Simulation summary

β-Ga2O3, Ir-for-Ga substitution, Ga site, CN = 6 (O), d_avg = 2.00 Å, M = 1 μB (q = +1), 0 μB (q = 0) by HISS + one-dimensional multiphonon theory with HSE06 coupling (remark: other routes probably dominate; such values missed their lab check badly, and real capture can be far faster) => direct multiphonon-emission cross section for conduction-band electron capture at 300 K, q = +1 1.1e-22 cm²
InGaZnO4 (P2/m), pair made of an Al-for-Ga substitution and a Li-for-Zn substitution, ordered cations, spin moment of 1 μB in the 0 charge state and 0 μB in the -1 charge state by r2SCAN + one-dimensional multiphonon theory with HSE06 coupling (remark: the pair isn't bound at some charges; depends on the cell's size; from an extrapolated curve; near or past the s-wave limit, so it only shows fast capture; such values missed their lab check badly, and real capture can be far faster) => direct multiphonon hole capture cross-section at 300 K, charge state -1 1.6e-14 cm²